Relaxed structures from a DFT study of Si on C's site near the interface of Al2O3 on 4H-SiC(0001)

They can include metastable forms and reference structures, such as a clean host or a free molecule. Learned potentials proposed many of the starting structures, and made any amorphous part.

A periodic cell (Al100C149H8O162Si151, charge +1, net moment 1 μB), relaxed in HSE06:
570
Lattice="10.6706 11.0892 0 -11.5242 11.0892 0 0.2194 0.2714 24.2736" pbc="T T T"
C 5.583 9.626 0.128
C 2.529 10.549 0.149
C -3.367 11.869 0.13
C 7.74 11.876 0.115
C -0.802 3.048 0.246
C -3.801 3.734 0.224
C -4.627 6.642 0.235
C 0.347 8.22 0.203
C -5.53 9.603 0.194
C -1.21 14.164 0.218
C -4.213 14.803 0.218
C -7.224 15.406 0.178
C 3.842 15.526 0.185
C -4.97 17.701 0.192
C -0.003 19.286 0.207
C -2.857 19.985 0.243
C 0.039 0.072 0.291
C -7.68 7.506 0.284
C -2.462 8.907 0.253
C -8.528 10.458 0.281
C -0.402 11.181 0.286
C -6.357 12.548 0.326
C 4.731 12.606 0.306
C 2.2 2.307 0.365
C 1.259 5.17 0.373
C -1.66 5.959 0.439
C 1.759 13.453 0.362
C 0.858 16.325 0.364
C -2.044 17.048 0.425
Si 4.881 6.004 0.742
Si -2.519 2.501 0.809
Si -6.374 6.184 0.779
Si -4.233 8.385 0.805
Si 6.888 8.376 0.769
Si -5.048 11.318 0.82
Si 6.053 11.365 0.794
Si -2.922 13.589 0.796
Si 5.163 14.356 0.85
Si 0.446 1.812 0.892
Si -3.392 5.432 0.919
Si 1.465 6.966 0.914
Si -7.195 9.195 0.916
Si 3.891 9.406 0.87
Si -10.239 9.882 0.888
Si 0.845 9.914 0.855
Si -2.122 10.672 0.86
Si 8.986 10.663 0.855
Si 3.028 12.196 0.947
Si 0.014 12.929 0.882
Si -5.902 14.277 0.856
Si -3.755 16.5 0.896
Si 1.264 18.098 0.87
Si 2.639 4.008 1.007
Si -1.26 7.692 1.002
Si -8.047 12.133 0.991
Si 2.195 15.153 1.006
Si -1.618 18.774 0.988
Si -0.445 4.697 1.075
Si -0.812 15.814 1.055
C -2.515 2.506 2.733
C -6.373 6.215 2.714
C 4.736 6.196 2.674
C -4.205 8.425 2.723
C 6.893 8.425 2.687
C 3.866 9.203 2.734
C 0.904 9.919 2.749
C -5.063 11.366 2.735
C 6.027 11.373 2.711
C -2.929 13.595 2.728
C 0.48 1.788 2.782
C 2.609 4.003 2.845
C -3.379 5.457 2.8
C 1.727 6.954 2.768
C -1.236 7.694 2.849
C -7.219 9.193 2.787
C -10.196 9.912 2.779
C -2.087 10.655 2.756
C 9.009 10.654 2.751
C -8.062 12.131 2.834
C 3.028 12.135 2.798
C 0.053 12.884 2.775
C -5.923 14.331 2.756
C 5.162 14.347 2.752
C 2.18 15.107 2.85
C -3.793 16.542 2.781
C 1.313 18.047 2.776
C -1.653 18.783 2.84
C -0.395 4.724 2.896
C -0.811 15.818 2.885
Si 5.175 7.934 3.315
Si -1.241 1.287 3.397
Si -2.122 4.218 3.446
Si -5.095 4.985 3.397
Si 3.042 5.737 3.394
Si -2.959 7.191 3.421
Si -5.925 7.937 3.368
Si -8.922 8.68 3.417
Si 2.168 8.691 3.391
Si -0.81 9.434 3.413
Si -3.791 10.147 3.387
Si 7.304 10.148 3.366
Si -6.762 10.896 3.422
Si 4.329 10.911 3.402
Si -9.778 11.631 3.424
Si 1.317 11.64 3.408
Si -1.663 12.38 3.397
Si -4.632 13.095 3.374
Si 6.45 13.106 3.368
Si -7.615 13.857 3.439
Si 3.472 13.869 3.429
Si -2.53 15.307 3.433
Si -5.502 16.059 3.385
Si 2.609 16.841 3.422
Si -3.373 18.278 3.397
Si -1.236 20.517 3.418
Si 0.901 3.492 3.466
Si 0.028 6.461 3.477
Si 0.475 14.59 3.463
Si -0.375 17.556 3.462
C 5.164 7.94 5.235
C 0.905 3.499 5.336
C -2.1 4.234 5.325
C 3.038 5.735 5.287
C 0.049 6.462 5.341
C -2.947 7.2 5.307
C -5.926 7.939 5.276
C 2.181 8.678 5.283
C -0.802 9.43 5.299
C -3.791 10.15 5.284
C 7.3 10.152 5.266
C -6.775 10.897 5.306
C 4.317 10.898 5.285
C -9.771 11.634 5.309
C 1.327 11.635 5.296
C -1.658 12.38 5.294
C 9.435 12.38 5.293
C -4.644 13.107 5.278
C 6.446 13.107 5.273
C -7.627 13.857 5.317
C 3.467 13.855 5.311
C 0.48 14.589 5.335
C -2.522 15.323 5.316
C -5.509 16.075 5.279
C 5.585 16.075 5.292
C 2.611 16.823 5.311
C -0.376 17.552 5.335
C -3.376 18.29 5.288
C 1.755 19.767 5.307
C -1.234 20.519 5.303
Si 0.473 1.772 5.939
Si 2.616 4.004 5.933
Si -3.378 5.477 5.931
Si 4.745 6.224 5.908
Si 1.761 6.957 5.937
Si -1.239 7.705 5.933
Si -4.226 8.434 5.926
Si 6.867 8.432 5.902
Si -7.205 9.171 5.927
Si 3.892 9.169 5.907
Si 0.905 9.91 5.926
Si -2.089 10.656 5.921
Si 9.003 10.654 5.916
Si -5.068 11.383 5.919
Si 6.025 11.383 5.909
Si -8.06 12.127 5.928
Si 3.035 12.129 5.922
Si 0.049 12.864 5.936
Si -2.947 13.601 5.929
Si 8.145 13.598 5.93
Si -5.914 14.349 5.918
Si 5.178 14.349 5.921
Si 2.188 15.093 5.938
Si -0.809 15.823 5.945
Si -3.8 16.567 5.918
Si 4.317 17.312 5.93
Si 1.331 18.046 5.948
Si -1.666 18.791 5.923
Si 0.475 20.998 5.933
Si -0.385 4.729 5.95
C 0.479 1.774 7.819
C 2.616 4.003 7.815
C -0.381 4.734 7.827
C -3.364 5.486 7.809
C 4.747 6.225 7.798
C 1.761 6.95 7.82
C -1.232 7.707 7.806
C -4.226 8.435 7.812
C 6.865 8.435 7.792
C -7.209 9.174 7.819
C 3.887 9.173 7.803
C 0.912 9.902 7.81
C -2.089 10.657 7.804
C 9.002 10.658 7.799
C -5.077 11.383 7.802
C 6.015 11.381 7.795
C -8.06 12.132 7.808
C 3.038 12.13 7.805
C 0.056 12.862 7.818
C -2.951 13.604 7.815
C 8.142 13.604 7.816
C -5.911 14.357 7.802
C 5.184 14.355 7.806
C 2.191 15.089 7.821
C -0.807 15.822 7.824
C -3.79 16.574 7.797
C 4.322 17.312 7.817
C 1.331 18.037 7.828
C -1.663 18.794 7.798
C 0.48 20.992 7.814
Si -0.817 2.999 8.437
Si -1.659 5.988 8.445
Si 3.466 7.451 8.448
Si -2.52 8.933 8.443
Si 8.572 8.931 8.43
Si -0.372 11.13 8.433
Si -3.382 11.877 8.443
Si 7.708 11.875 8.441
Si -6.347 12.628 8.422
Si 4.75 12.626 8.426
Si -9.332 13.365 8.444
Si 1.767 13.363 8.447
Si -1.24 14.089 8.435
Si -7.195 15.586 8.431
Si 3.901 15.584 8.44
Si -2.086 17.075 8.439
Si -5.066 17.798 8.443
Si 0.044 19.265 8.448
Si -0.804 22.219 8.432
Si 1.331 5.225 8.457
Si -4.639 6.71 8.46
Si 0.476 8.177 8.45
Si -5.502 9.661 8.463
Si 5.592 9.658 8.454
Si -8.489 10.413 8.452
Si 2.612 10.412 8.45
Si -4.209 14.866 8.451
Si 6.886 14.866 8.456
Si 0.903 16.311 8.459
Si 3.037 18.539 8.457
C -0.828 2.987 10.314
C -1.638 6.007 10.314
C -4.63 6.708 10.345
C 3.457 7.448 10.348
C 0.488 8.166 10.345
C -2.521 8.942 10.321
C 8.567 8.94 10.307
C -0.365 11.118 10.314
C -3.404 11.872 10.339
C 7.684 11.872 10.338
C -6.346 12.644 10.292
C 4.751 12.641 10.3
C -1.251 14.076 10.313
C -7.194 15.581 10.323
C 3.905 15.578 10.333
C -2.068 17.092 10.307
C -5.059 17.795 10.326
C 0.054 19.253 10.339
C -0.799 22.206 10.312
C 1.331 5.21 10.36
C -5.511 9.656 10.368
C 5.578 9.651 10.361
C -8.489 10.428 10.355
C 2.611 10.428 10.36
C -9.326 13.374 10.352
C 1.774 13.371 10.355
C -4.198 14.89 10.364
C 6.899 14.893 10.368
C 0.902 16.294 10.363
C 3.028 18.535 10.351
Si 0.474 1.762 10.894
Si 2.629 4.008 10.94
Si -0.407 4.729 10.935
Si 4.766 6.222 10.933
Si -2.093 10.661 10.91
Si 8.995 10.658 10.901
Si 0.05 12.853 10.898
Si -2.967 13.596 10.897
Si 8.125 13.595 10.898
Si -5.898 14.36 10.909
Si 5.203 14.358 10.915
Si 2.202 15.094 10.944
Si -0.838 15.816 10.937
Si 4.337 17.311 10.943
Si -1.67 18.815 10.95
Si 0.478 20.971 10.946
Si -3.307 5.549 11.036
Si 1.757 6.923 10.967
Si -1.235 7.728 10.962
Si -4.219 8.425 11.002
Si 6.872 8.421 10.988
Si -7.222 9.169 10.956
Si 3.872 9.169 10.966
Si 0.909 9.885 10.954
Si -5.121 11.386 10.978
Si 5.969 11.375 10.986
Si -8.034 12.161 10.954
Si 3.064 12.161 10.966
Si -3.738 16.637 11.026
Si 1.324 18.01 10.962
H 0.5 1.714 12.369
H 4.739 6.195 12.424
H 0.08 12.802 12.372
H 4.305 17.284 12.433
O -0.512 4.672 12.516
O -1.99 10.746 12.545
O 9.074 10.743 12.534
O -0.955 15.754 12.518
O 2.791 4.031 12.619
O 1.857 6.883 12.632
O -1.332 7.91 12.617
O -4.168 8.295 12.6
O 6.905 8.29 12.585
O -7.346 9.265 12.608
O 3.72 9.268 12.629
O 0.891 9.688 12.602
O -5.35 11.439 12.607
O 5.728 11.397 12.613
O -7.888 12.258 12.631
O 3.208 12.263 12.646
O -3.084 13.539 12.558
O 8.008 13.545 12.559
O -5.903 14.294 12.58
O 5.209 14.291 12.588
O 2.365 15.109 12.623
O 1.408 17.961 12.624
O -1.78 18.994 12.6
O 0.459 20.771 12.589
O -3.083 5.719 12.664
O -3.532 16.814 12.651
Al -6.86 10.841 13.465
Al 4.226 10.853 13.5
Al -7.487 14.023 13.542
Al 3.633 14.027 13.549
Al -3.412 18.522 13.541
Al -2.963 7.44 13.558
Al -1.727 4.121 13.655
Al 2.057 8.507 13.673
Al -0.91 9.457 13.682
Al 9.145 12.145 13.737
Al -4.613 13.462 13.742
Al -2.152 15.178 13.663
Al 1.58 19.579 13.664
Al -1.358 20.527 13.677
Al -1.951 12.131 13.766
Al 6.496 13.491 13.773
Al 2.557 5.441 13.926
Al 2.132 16.516 13.919
O -0.764 2.63 14.122
O -1.181 13.7 14.13
O 10.48 11.122 14.397
O -0.63 11.118 14.462
O -3.336 3.801 14.597
O -2.36 8.913 14.622
O -8.385 10.151 14.593
O -3.565 12.125 14.599
O 7.539 12.139 14.594
O -6.375 13.074 14.627
O 4.732 13.081 14.647
O -3.775 14.866 14.577
O -2.821 19.993 14.602
O 3.937 4.415 14.718
O 2.861 7.101 14.748
O 2.751 10.152 14.67
O 3.526 15.513 14.706
O 2.451 18.182 14.712
O 0.529 8.853 14.804
O 0.046 19.847 14.762
O 1.272 4.566 14.946
Al 1.079 10.998 14.942
Al -10.008 11.06 14.867
O 1.585 12.712 14.95
O -9.503 12.77 14.886
O -1.313 5.245 15.04
O 0.854 15.623 14.951
Al 0.706 2.813 15.05
Al 0.288 13.867 15.066
O -1.747 16.297 15.059
O -3.447 6.848 15.248
O -5.967 10.514 15.15
O 5.108 10.585 15.231
O -3.884 17.911 15.23
Al -3.111 5.17 15.731
Al -3.567 16.23 15.71
Al -4.417 11.211 15.786
Al 6.714 11.226 15.799
Al 0.155 5.513 15.967
Al -0.269 16.57 15.963
Al -7.291 9.64 16.064
Al -2.922 8.415 16.225
Al 3.82 9.633 16.158
Al 4.342 12.419 16.247
Al -6.788 12.467 16.22
Al -3.37 19.473 16.207
Al -7.083 15.477 16.404
Al 4.03 15.486 16.392
Al 2.846 7.174 16.512
Al 2.431 18.261 16.467
O -0.148 2.388 16.621
O 0.963 6.928 16.634
Al 0.405 8.667 16.623
O -10.524 10.666 16.608
O -0.584 13.481 16.638
O 0.566 17.969 16.622
Al -0.05 19.698 16.581
O 0.618 10.656 16.716
O -5.306 15.466 16.746
O -6.56 8.032 16.81
O 4.539 8.005 16.803
O -8.79 8.886 16.84
O 5.812 15.491 16.762
O -3.72 10.045 16.899
O 7.411 10.031 16.866
O -5.138 12.484 16.895
O 5.998 12.503 16.907
O 2.336 8.895 16.985
O -7.655 11.145 17.027
O -7.49 13.859 17.119
O 3.619 13.861 17.074
O -1.812 19.537 17.138
O -1.367 8.5 17.19
O 3.537 11.094 17.231
O 2.838 16.636 17.247
O -2.158 5.133 17.321
O 3.247 5.525 17.272
O -2.672 16.144 17.318
Al 0.213 0.935 17.539
O 0.379 4.683 17.589
Al -0.174 12.056 17.573
O -0.097 15.8 17.623
Al -1.046 3.582 17.737
O -3.775 7.493 17.72
Al -4.686 14.051 17.691
Al 6.427 14.069 17.704
Al -1.509 14.667 17.736
O -4.253 18.552 17.711
Al -9.202 10.432 17.854
Al 1.916 10.438 18.081
O -3.006 13.703 18.073
O 8.111 13.764 18.082
Al -5.453 7.8 18.183
Al 5.602 7.807 18.221
Al 1.903 5.047 18.392
Al -2.381 6.565 18.352
O -9.711 12.171 18.383
O 1.411 12.255 18.4
Al 1.437 16.306 18.378
Al -2.931 17.55 18.36
O 9.628 11.242 18.515
Al -8.242 13.144 18.547
Al 2.847 13.278 18.537
O -1.393 11.223 18.588
O 0.15 20.148 18.621
O 0.631 9.09 18.703
Al -3.991 10.326 18.685
Al 7.186 10.324 18.653
O 5.559 9.554 18.799
O -5.556 9.489 18.887
Al -1.194 9.186 19.001
Al -1.625 20.104 18.956
O -0.459 2.629 19.222
O 2.389 3.49 19.213
O -0.92 13.731 19.231
O 1.94 14.701 19.179
O -8.409 9.991 19.34
O 4.248 12.477 19.413
Al -2.386 12.567 19.4
Al 8.724 12.569 19.381
O -5.378 14.558 19.358
O 5.795 14.629 19.376
O -1.713 18.289 19.398
O -5.715 6.497 19.507
O 5.345 6.485 19.536
O -1.214 7.318 19.46
Al 4.39 10.689 19.498
O -4.156 11.911 19.549
O 6.985 11.901 19.526
O -6.922 12.258 19.477
O -2.906 9.343 19.628
O 8.206 9.282 19.602
O 1.562 6.209 19.719
O 2.678 10.4 19.724
Al -6.801 10.452 19.684
O 1.269 17.552 19.671
O -2.914 5.586 19.75
Al 1.515 8.018 19.828
O -3.429 16.598 19.774
Al 1.358 19.512 19.835
Al -4.57 5.188 19.936
Al -5.095 16.221 19.961
Al 1.018 2.762 20.111
O 3.3 8.095 20.068
Al 0.571 13.969 20.078
Al -5.613 13.14 20.442
Al 5.469 13.262 20.488
O -7.71 8.144 20.613
Al -1.67 6.302 20.931
Al -2.105 17.365 20.913
Al -6.661 6.905 21.047
Al 4.295 7.041 21.022
O -0.89 9.745 20.997
O -9.993 12.399 21.049
O -1.312 20.776 20.966
O 1.027 12.527 21.061
O -1.948 12.282 21.211
O 9.208 12.265 21.197
O 0.244 15.297 21.18
O 0.683 4.05 21.261
O 4.612 10.367 21.276
O 1.332 8.843 21.427
Al -2.594 9.21 21.423
Al 8.524 9.181 21.401
Al 2.964 9.52 21.411
O -6.6 10.331 21.45
Al 1.071 16.919 21.414
Al 1.475 5.675 21.487
Al 10.725 11.334 21.501
Al -0.413 11.421 21.507
O 0.942 20.161 21.528
O 3.388 5.503 21.638
O -7.111 13.636 21.597
O 3.974 13.703 21.612
O 2.991 16.591 21.603
O -2.813 7.415 21.719
O -0.513 17.929 21.726
O -3.239 18.487 21.698
O -4.627 5.176 21.773
O -0.094 6.768 21.763
O 5.737 7.905 21.804
O -4.346 13.43 21.796
O 6.769 13.444 21.799
O -5.091 16.219 21.797
O -5.367 7.884 21.86
O -1.866 4.674 22.02
O -3.853 10.369 21.979
O 7.3 10.369 21.962
O -2.284 15.782 22.015
Al -8.077 9.324 22.055
Al -8.535 12.512 22.134
Al 2.521 12.588 22.095
Al 5.749 9.636 22.4
Al -3.301 12.041 22.39
Al 7.841 12.042 22.36
Al -3.455 3.969 22.532
O 3.466 8.106 22.544
Al -0.039 8.501 22.513
Al -5.364 9.596 22.503
Al -3.873 15.043 22.52
Al -4.652 17.873 22.52
Al -0.443 19.606 22.525
Al -4.209 6.801 22.58
Al -7.561 15.138 22.599
Al 3.486 15.194 22.63
Al -0.684 15.318 22.732
Al -0.306 4.136 22.751
O 2.753 10.997 22.92
O -1.767 9.144 23.137
O -8.347 10.949 23.058
O -2.165 20.221 23.127
O 2.618 2.797 23.189
O -7.555 8.063 23.15
O -11.153 11.444 23.154
O -0.051 11.42 23.151
O 2.16 13.938 23.185
O 0.803 16.362 23.224
O 1.184 5.205 23.264
H -6.16 12.829 23.506
H 4.933 12.885 23.486
H -1.387 6.264 23.625
H -1.783 17.37 23.611
Si 3.639 7.73 24.113
